Computed values

| Formula | System | Functional | Remark | Result |
|---|---|---|---|---|
| atomic hydrogen on the aluminum/iridium-terminated (110) face of IrAl precovered with iridium at 15.6 atoms/nm² | A = 1.02 nm² | rev-vdW-DF2 | this method missed its lab check on clean surfaces | E$_{form}$ (ref. H$_2$(g)) -0.65 eV; ΔE$_{ads}$ relative to the clean surface (positive = weaker adsorption) -0.03 eV |
| cyclo[C(CH3)(SiH)CHCHCHCH] adsorbed on Si-terminated ZrSi2(021) (axes c < a < b) | - | rev-vdW-DF2 | this method missed its lab check | formation energy referenced to gas-phase CH$_4$, SiH$_4$ and H$_2$ 5.25 eV |
| a Si vacancy near the interface of Al2O3 on Si(001) | 3.0 Å into the Si from interface 2, the lower (001) face of Si against Al2O3, at a site bonded to 4 Si, Fermi level at the VBM of Si, against Si | HISS | one site in one model; a broken-symmetry spin state; not checked against measurements | defect formation energy E$_f$ for q = 0 4.64 eV |
| HCO adsorbed on the Ru(0001) surface with 2.5 preadsorbed acetylacetonate ligands per nm² | 1.59 nm² cell, acac: acetylacetonate | RPBE//rev-vdW-DF2 | the same calculation in rev-vdW-DF2 missed its lab check on clean surfaces; an adsorbed state may be short-lived | formation energy referenced to gas-phase CH$_4$, H$_2$O and H$_2$ 2.06 eV |
| Al(hfac) adsorbed on Al/Cu-terminated θ-CuAl2(101) | hfac: hexafluoroacetylacetonate | RPBE//rev-vdW-DF2 | the same calculation in rev-vdW-DF2 missed its lab check | formation energy referenced to solid Al and gas-phase H$_2$O, CH$_4$, HF and H$_2$ 10.12 eV |
| SiH2Cl adsorbed on Ni-terminated δ-Ni2Si(100) (axes b < a < c) precovered with 22.9 Ni per nm² | A = 1.05 nm² | optB88-vdW//rev-vdW-DF2 | the same calculation in rev-vdW-DF2 missed its lab check on clean surfaces | formation energy referenced to gas-phase SiH$_4$, HCl and H$_2$ -3.09 eV; ΔE$_{ads}$ relative to the clean surface (positive = weaker adsorption) -0.58 eV |
| O vacancy in the interfacial region between an amorphous Al$_2$O$_3$ film and the ZnO(11$\bar{2}$0) substrate | 2.3 Å into the ZnO from interface 1, at a site bonded to 4 Zn, Fermi level at the VBM of ZnO, against O2 molecules | r²SCAN | one site in one model; not checked against measurements | defect formation energy E$_f$ for q = +2 1.71 eV; defect formation energy E$_f$ for q = +1 3.19 eV; defect formation energy E$_f$ for q = 0 4.16 eV |
| oxygen interstitial close to the amorphous Al$_2$O$_3$/amorphous InGaZn$_4$O$_7$ interface | 5.1 Å into the amorphous Al2O3 from interface 1, bonded to 3 Al at charge 0, bonded to 3 Al at charge -2, Fermi level at the VBM of amorphous InGaZn4O7, against O2 molecules | HSE06 | one site in one model; the defect moves or rebonds away from this site; not checked against measurements | defect formation energy E$_f$ for q = 0 1.29 eV; defect formation energy E$_f$ for q = -1 3.18 eV |